DFT results

Compound	Symmetry	System	Theory	Remark	Result
diamond cubic elemental silicon	Fd-3m	O-Al pair (O_{i}–Al_{Si}), q = +1	r²SCAN	such values missed their lab check; one k-point can split like atoms by about 0.3 eV; the frozen core may make Si's shifts 10 to 20% too large	initial-state contribution to the Si 2p XPS binding-energy shift from the pristine crystal, averaged over 2 atoms 2.2 Å from the defect centre 1.52 eV; initial-state contribution to the Si 2p XPS binding-energy shift from the pristine crystal, averaged over 2 atoms 2.8 Å from the defect centre -0.12 eV; initial-state contribution to the Si 2p XPS binding-energy shift from the pristine crystal, averaged over 2 atoms 3.6 Å from the defect centre 0.66 eV; initial-state contribution to the Si 2p XPS binding-energy shift from the pristine crystal, averaged over 4 atoms 3.8 Å from the defect centre 0.27 eV; initial-state contribution to the Si 2p XPS binding-energy shift from the pristine crystal, averaged over 4 atoms 4.1 Å from the defect centre 0.23 eV; initial-state contribution to the Si 2p XPS binding-energy shift from the pristine crystal, averaged over 2 atoms 4.4 Å from the defect centre 0.24 eV
4H-carborundum	P63mc	C-B pair (C_{i}–B_{Si}), 4H polytype, +1 charge state, Si site with 4 C neighbors at 1.88–1.89 Å	r²SCAN	such values missed their lab check; the frozen core may make Si's shifts 10 to 20% too large	Si 2p binding energy shift from the defect-free crystal in the initial-state approximation, for one atom 3.0 Å from the defect centre (lower value of 2 site types at this distance) 0.53 eV; silicon 2p initial-state chemical shift in binding energy, referenced to the perfect lattice and averaged over the 2 atoms in the higher-valued of 2 distinct sets lying 3.0 Å from the centre of the defect 0.69 eV; initial-state contribution to the Si 2p XPS binding-energy shift from the pristine crystal, averaged over 4 atoms 3.1 Å from the defect centre 0.31 eV; initial-state contribution to the Si 2p XPS binding-energy shift from the pristine crystal, averaged over 4 atoms 3.2 Å from the defect centre 0.48 eV
low quartz (silicon(IV) oxide)	-	F replacing O (F_{O}), q = -1	r²SCAN	such values missed their lab check; the frozen core may make Si's shifts 10 to 20% too large	Si 2p binding energy shift relative to defect-free bulk in the initial-state approximation (single atom 1.2 Å from the defect centre) -1.37 eV; Si 2p binding energy shift relative to defect-free bulk in the initial-state approximation (single atom 2.0 Å from the defect centre) -1.56 eV; Si 2p binding energy shift relative to defect-free bulk in the initial-state approximation (single atom 3.1 Å from the defect centre) -1.02 eV; Si 2p binding energy shift relative to defect-free bulk in the initial-state approximation (single atom 3.2 Å from the defect centre) -0.75 eV; Si 2p binding energy shift relative to defect-free bulk in the initial-state approximation (single atom 3.5 Å from the defect centre) -0.66 eV; Si 2p binding energy shift relative to defect-free bulk in the initial-state approximation (single atom 4.2 Å from the defect centre) -1.08 eV
β-trisilicon tetranitride	P63/m	vacancy-C pair (v_{N}–C_{N}), charge state 0, on the N site with 3 Si neighbors at 1.73 Å and the N site with 3 Si neighbors at 1.73–1.74 Å	r²SCAN	such values missed their lab check; the frozen core may make Si's shifts 10 to 20% too large	Si 2p binding energy shift relative to defect-free bulk in the initial-state approximation (single atom 1.4 Å from the defect centre) -0.25 eV; Si 2p binding energy shift relative to defect-free bulk in the initial-state approximation (single atom 2.0 Å from the defect centre) 0.31 eV; initial-state contribution to the Si 2p XPS binding-energy shift from the pristine crystal, averaged over 2 atoms 2.7 Å from the defect centre -0.65 eV; Si 2p binding energy shift relative to defect-free bulk in the initial-state approximation (single atom 2.9 Å from the defect centre) 0.28 eV